First-principles data

When cubic Sr<sub>2</sub>Ge (Fm-3m) is calculated with DFT (r2SCAN), the bulk modulus is 30 GPa.
When trigonal In<sub>3</sub>TeIS (P3m1) is calculated with DFT (PBEsol), the bulk modulus is 34 GPa.
When tetragonal La<sub>4</sub>In<sub>2</sub>O (I4/mmm) is calculated with DFT (PBEsol), the bulk modulus is 57 GPa.
We ran PET-OMat-S (machine-learned potential) on rhombohedral VFe<sub>4</sub>AlPb<sub>2</sub> (R-3m) and found that its bulk modulus is 132 GPa.
When trigonal La<sub>2</sub>CF<sub>2</sub> (P-3m1) is calculated with rVV10, the bulk modulus is 97 GPa.
When rhombohedral Y<sub>2</sub>TeH<sub>4</sub> (R-3m) is calculated with MACE-MPA-0 (machine-learned potential), the bulk modulus is 75 GPa.
We ran DFT (PBEsol) on trigonal Ce<sub>2</sub>N<sub>2</sub>S (P-3m1) and found that its bulk modulus is 125 GPa.
We ran MACE-MPA-0 (machine-learned potential) on tetragonal WSiO<sub>4</sub> (I4<sub>1</sub>md) and found that its bulk modulus is 211 GPa.
We ran DFT (PBEsol) on monoclinic Ca<sub>4</sub>NiPt<sub>3</sub>Ga<sub>2</sub> (Cm) and found that its bulk modulus is 84 GPa.
We ran PET-OMAD-S+D3(BJ) (machine-learned potential) on In5As4Sb (I-4m2) and found that its bulk modulus is 57 GPa.
We ran PET-OMat-S (machine-learned potential) on trigonal Ta<sub>3</sub>VW<sub>2</sub>C<sub>3</sub> (P3m1) and found that its bulk modulus is 252 GPa.
We ran DFT (PBEsol) on orthorhombic Fr<sub>4</sub>CuBr<sub>3</sub> (Cmmm) and found that its bulk modulus is 11 GPa.
When CaCl2 (Fm-3m) is calculated with PET-OMAD-S (machine-learned potential), the bulk modulus is 43 GPa.
When monoclinic BaAgAuSiSe<sub>4</sub> (C2) is calculated with PET-OMat-S (machine-learned potential), the bulk modulus is 28 GPa.
We ran MACE-MPA-0 (machine-learned potential) on orthorhombic Ga<sub>3</sub>AlSb<sub>2</sub>As<sub>2</sub> (Amm2) and found that its bulk modulus is 53 GPa.
We ran MACE-MPA-0 (machine-learned potential) on hexagonal MgZr<sub>2</sub>C (P6<sub>3</sub>/mmc) and found that its bulk modulus is 75 GPa.
We ran MACE-MPA-0 (machine-learned potential) on rhombohedral MgInGaHfO<sub>6</sub> (R3) and found that its bulk modulus is 160 GPa.
When monoclinic Cu<sub>2</sub>CdSiS<sub>2</sub>Te<sub>2</sub> (C2) is calculated with DFT-LDA, the bulk modulus is 73 GPa.
We ran PET-OMat-S (machine-learned potential) on RbTlS2 (P-6m2) and found that its bulk modulus is 16 GPa.
When cubic Y<sub>3</sub>ScO (Pm-3m) is calculated with WC, the bulk modulus is 73 GPa.
When rhombohedral BaSb<sub>2</sub>As<sub>2</sub>O<sub>11</sub> (R-3m) is calculated with MACE-MPA-0 (machine-learned potential), the bulk modulus is 77 GPa.
We ran SevenNet-0 (machine-learned potential) on Zn3CdO2Se2 (C2) and found that its bulk modulus is 72 GPa.
When tetragonal ScNbV<sub>2</sub>P<sub>2</sub> (I4mm) is calculated with DFT (PBEsol), the bulk modulus is 184 GPa.
When tetragonal NbPtAl<sub>2</sub> (P4/mmm) is calculated with PET-OMAD-S (machine-learned potential), the bulk modulus is 161 GPa.
When RbK2I3 (rubidium potassium iodide) (P-3m1, #164) is calculated with DFT (PBEsol), the bulk modulus is 12 GPa.
When cubic MgHfAu<sub>2</sub> (Fm-3m) is calculated with DFT (PBEsol), the bulk modulus is 137 GPa.
We ran DFT (PBEsol) on RbKAuAs (P21/m) and found that its bulk modulus is 21 GPa.
When rhombohedral YSc<sub>3</sub>C<sub>2</sub> (R-3m) is calculated with hybrid DFT (HSE06), the bulk modulus is 84 GPa.
We ran SevenNet-l3i5 (machine-learned potential) on monoclinic Zn<sub>5</sub>Ag<sub>3</sub>Al<sub>4</sub> (Cm) and found that its bulk modulus is 74 GPa.
We ran DFT (PBEsol) on monoclinic BaCd<sub>2</sub>C<sub>3</sub>N<sub>6</sub> (C2/m) and found that its bulk modulus is 78 GPa.
We ran DFT (PBEsol) on FrRb2Ag3As2 (R-3m) and found that its bulk modulus is 24 GPa.
We ran MACE-MPA-0 (machine-learned potential) on TaV5 (Cmmm) and found that its bulk modulus is 175 GPa.